1. Cu5GaSi (#63): DFT (r2SCAN) ⟨q_Bader⟩(Cu) -0.06 e, ⟨q_Bader⟩(Ga) 0.24 e, ⟨q_Bader⟩(Si) 0.07 e